Task: estimate the DFT (r2SCAN) result for half-Heusler TiNiSn in F-43m.
Answer: isotropic modulus of rigidity 76.2 GPa, aggregate Young's modulus 193 GPa, elastic constant C11 246 GPa, elastic constant C12 82.0 GPa, elastic constant C13 82.0 GPa and elastic constant C33 246 GPa
Experimentally, it has a shear modulus of 67.5 GPa (half-Heusler, isotropic polycrystal, printed as c44, RUS) and a Young's modulus of 171.6 GPa (half-Heusler, polycrystal, hot-pressed, RUS).